DFT results

| Crystal | Symmetry | System | expt. | Method | Remark | Result |
|---|---|---|---|---|---|---|
| defect chalcopyrite Al2CdSe4 | I-4 | - | - | LAK | - | formation enthalpy -0.96 eV atom⁻¹ |
| TaVCu6Zn4 | I4/mmm | at 10 GPa | - | SOGGA | - | theoretical band gap 0.00 eV |
| Al2Se5 | I4/m | (001) biaxial strain, ε = -1% | - | HSE06 | - | theoretical band gap 2.40 eV |
| MnTa2 | P21/m | - | - | HSE06 | - | wavenumber of the lowest-lying optical phonon at the Brillouin zone centre (negative if imaginary) 76.44 cm^-1 |
| MoO6W | R3m | under 6 GPa | - | HSE06 | - | cell length a 5.321 Å; lattice parameter c 13.16 Å; density ρ 5.801 g cm⁻³; average nearest-neighbour interatomic distance 1.755 Å; d_min(W–first shell) 1.763 Å; longest W–neighbour distance in the first coordination sphere 1.763 Å |
| Mo2GeSi3 | Cm | - | - | MACE-MPA-0 (machine-learned potential) | - | cell volume per atom 14.0 Å³ per atom |
| PbSe2 | Pa-3 | +2.4% biaxial strain parallel to (111), zero out-of-plane strain | - | LDA | without LO-TO splitting | ω_max(Γ) 260 cm^-1 |
| Co7Ge | Fm-3m | - | - | MACE-MPA-0 (machine-learned potential) | - | G_Hill 86.16 GPa; E_VRH 225.9 GPa; stiffness matrix element C11 265.0 GPa; stiffness matrix element C12 166.7 GPa; stiffness matrix element C44 125.4 GPa; Poisson's ratio from the Hill-averaged bulk and shear moduli 0.311 |
| Ca4ClPTe2 | I4/mmm | - | - | PET-OMAD-S (machine-learned potential) | - | formation enthalpy -1.64 eV atom⁻¹ |
| LaO2SbY | I4mm | - | - | MACE-MPA-0 (machine-learned potential) | - | B0 75 GPa |
| O6P2Sr | P-31m | - | O6P2Sr (phase not stated): formation enthalpy = -587.5 kcal/mol (derived from vapour pressure data, Knudsen effusion) | PBEsol | - | formation enthalpy -2.46 eV atom⁻¹ |
| STeZn2 | R3m | - | - | PBEsol on HSE06 bands with spin–orbit coupling | doubtful | basal-plane hole mobility at 300 K 217.4 cm² V⁻¹ s⁻¹; hole mobility along the c axis at 300 K 33.91 cm² V⁻¹ s⁻¹; ⟨μh⟩ in the strained plane (300 K) 125.7 cm² V⁻¹ s⁻¹; μh (300 K, perpendicular to the strained plane) 217.4 cm² V⁻¹ s⁻¹ |
| BaFScSi | P4/nmm | (100) biaxial strain, ε = +1.5% | - | evGW0@PBEsol | - | theoretical band gap 1.76 eV |
| Ca4IrLa4Ru | I4/mmm | (001) biaxial strain, ε = +1% | - | HSE06 | without LO-TO splitting | ω_max(Γ) 212 cm^-1 |
| AgCd2InS4 | I-42m | - | - | SevenNet-l3i5+D3(BJ) (machine-learned potential) | - | stiffness matrix element C44 19.59 GPa; Poisson's ratio from the Hill-averaged bulk and shear moduli 0.395; longitudinal sound velocity vl (polycrystalline) 4.004 km/s; shear sound speed (polycrystalline) 1.671 km/s; elastic Debye temperature θD 193.1 K |
| C4Si3Ti | P3m1 | - | - | PET-OMat-S (machine-learned potential) | - | cell volume per atom 11.2 Å³ per atom |